DFT results

transition-state theory on HSE06-D3(BJ)//r2SCAN+rVV10 gives the reaction O-H* + Ta(NtBu)(NMe2)3 → O-Ta(NtBu)(NMe2)2* + HNMe2 (first ligand exchange) on (0001) surface of α-Al2O3, hydroxylated with 15.3 bridging OH per nm² (1.37 nm² cell) (remark: r2SCAN+rVV10 missed its lab check on barriers; a lower path may exist) a log10 of the first-order rate constant in s⁻¹ for barrier crossing from the adsorbed state at 100 °C of 2.4, a log10 of the first-order rate constant in s⁻¹ for barrier crossing from the adsorbed state at 200 °C of 4.4, a log10 of the first-order rate constant in s⁻¹ for barrier crossing from the adsorbed state at 300 °C of 5.7 and a log10 of the first-order rate constant in s⁻¹ for barrier crossing from the adsorbed state at 400 °C of 6.6.

HSE06 gives a V_O–H pair near the monoclinic HfO2(001)/amorphous SiO2 heterointerface (0.6 Å into the amorphous SiO2 from interface 1) (remark: one site in one model; its rebonding leaves an atom further out short of a bond; this method missed its lab check) a Fermi level above the monoclinic HfO2 VBM at which charge states +1 and -1 have equal formation energy of 4.80 eV.

ωB97M-V/SMD//B3LYP-D4 with 12 explicit outer waters predicts that aqueous [Ge(C7H4O3)(OH)3]⁻ (trigonal bipyramidal, singlet, ligand bound by 1 carboxyl O and 1 phenolic O; ligand, in any protonation state: salicylate) has a summed IAO partial charge of the outer waters of -0.26 e.

HSE06 gives Sr on Hf's site next to W on Hf's site in monoclinic HfO2 (P21/c) (charge +1, spin 1/2, about C1 symmetry, nucleus: Hf with 7 O at 2.02 to 2.24 Å, 3.08 Å from the atom with the most spin) (remark: this charge is never the stable one; the isotropic part lacks core polarization) an A_iso(¹⁷⁷Hf) of -7.55 MHz and a dipolar ¹⁷⁷Hf hyperfine coupling constant T (A∥ = a_iso + 2T) of -0.37 MHz.

HSE06 ΔSCF on r2SCAN geometries gives the vacancy–sodium complex (V_{Zn}–Na_{Zn}) in zinc-blende ZnS (F-43m, no. 216) (charge -1, atom: Na with 5 S at 2.61 to 2.89 Å and 2 Zn at 2.97 Å, part of the defect) (remark: such values missed their lab check, which had only other elements) a Na 1s core-level shift with respect to Na_Zn in the -1 charge state of 0.88 eV.

r2SCAN predicts that Al solute at the Σ7(321)[-111] STGB of fcc Ir (substituting for Ir 2.0 Å from the boundary plane, one solute atom per 0.83 nm²) (remark: this method missed its lab check) has an E_seg relative to a substitutional site in bulk Ir (negative if bound) of 0.02 eV.

RPBE//rev-vdW-DF2 predicts that the reaction HfHCpCl* → HfH(Cp)* + Cl* on Hf/N-terminated HfN(100) (remark: this method puts whole depositions too far uphill) has a reaction energy with each species adsorbed separately of 0.30 eV.

RPBE predicts that B substituting for Si at the metastable form of the coincidence interface of Si-terminated NiSi2(111) with N-terminated TiN(111) (one solute atom per 0.88 nm², matched at 7:12 surface cells, rotated by 10.9°, TiN strained by -2.8% and -2.8%) (remark: the same calculation in r2SCAN missed its lab check; an idealized interface, with no sites tried inside the TiN; the clean interface may be only metastable; the fracture surfaces are metastable; the conductor would break within itself first) has an effect of solute on work of separation, per solute atom, Rice-Wang (positive = cohesion-enhancing, negative = embrittling), NiSi2-side fracture surface carrying the solute of 0.89 eV.

r2SCAN+rVV10 gives the band of the umbrella of CH3 bonded to N (mixed with the antisymmetric deformation of CH3 bonded to N; 6 modes per cell) at the reacting site after the step O-H* + Hf(NMe2)4 → O-Hf(NMe2)3* + HNMe2 on 4H-SiC(0001) passivated with one OH group per surface silicon (1.0 nm² cell) (remark: an idealized termination; the product may have lower forms) a minimum harmonic wavenumber among the band's modes of 1415 cm-1 and a maximum harmonic wavenumber among the band's modes of 1455 cm-1.

ωB97M-V//ωB97X-D3(BJ) predicts that the gas-phase dissociation ScCl3(PMe3)⁺ → ScCl2(PMe3) + Cl⁺ (remark: not checked against measurements) has an E_diss at 0 K of 9.44 eV.

HSE06 gives molybdenum incorporated on the titanium sublattice (Mo_{Ti}) in rutile titania (P4_2/mnm, no. 136) (charge +1, spin 1/2, about Cs symmetry, nucleus: O with 3 Ti at 1.95 Å, 5.44 Å from the atom with the most spin, mean of 2 alike) (remark: its structure isn't quite that of the measured centre) a smallest-magnitude principal value of the ¹⁷O hyperfine tensor of -1.88 MHz, a ¹⁷O HFC principal value Aii (second largest in magnitude) of -1.92 MHz, a ¹⁷O HFC principal value Aii (greatest in magnitude) of -2.03 MHz and a core-polarization contribution to the ¹⁷O isotropic hyperfine coupling constant of -0.11 MHz.

harmonic transition-state theory on RPBE//rev-vdW-DF2 gives the step MoO2Cl2* + SiI3* → MoO2Cl* + SiClI3* on the Mo/Si-terminated (110) facet of tetragonal MoSi2 a base-10 logarithm of the per-site forward rate constant in s⁻¹ at 200 °C and unit coverages of 1.2, a base-10 logarithm of the per-site forward rate constant in s⁻¹ at 300 °C and unit coverages of 3.3, a base-10 logarithm of the per-site forward rate constant in s⁻¹ at 400 °C and unit coverages of 4.7 and a log10(k_rev/s⁻¹) at 300 °C, per site at unit coverages of 6.9.

DD-PBE0 on HSE06 geometries gives silver incorporated on the silicon sublattice (Ag_{Si}) in beta-silicon nitride (charge -1, spin 1, about Cs symmetry, nucleus: Si with 4 N at 1.67 to 1.74 Å, 3.2 Å from the atom with the most spin) an integrated spin magnetization in the atom's Voronoi volume of 0.003 electrons.

r2SCAN+rVV10 gives a surface Si atom (bonded to H and 2 Si, and to O of the adsorbate; level with the adsorbate-free surface's top heavy atom) beside reacted MoOCl4 (split into Cl4Mo (on H) and O (on Si)) on dimerized Si(100) (2×1) with a monolayer of H, one on each dimer atom (coverage 0.85 per nm²) (remark: other products may be lower) a silicon–hydrogen bond length of 1.52 Å, a d_Si-Si of 2.34 Å and a r(Si_surf–O_ads) of 1.64 Å.

PBEsol on rescaled r2SCAN geometries gives a pair of substitutional manganese atoms on the Mo sublattice of molybdenum (Im-3m, no. 229) (108-site supercell) (remark: the same calculation in r2SCAN missed its lab check on indium's pairs in Cu and Ag; the functionals find different magnetic states) an E_bind for the most energetically favourable geometry found (positive if bound) of 0.106 eV.

r2SCAN predicts that planar-constrained hexagonal h-AlN with 16.7% of the cations replaced by Mg and 16.7% by Si (clamped to the wurtzite phase's (0001) plane at -1% biaxial strain, one quasi-random Al32Mg8Si8N48 cell) (remark: not checked against measurements) has an energy difference from the wurtzite film, E − E_film(wurtzite) of 507.6 meV per formula unit.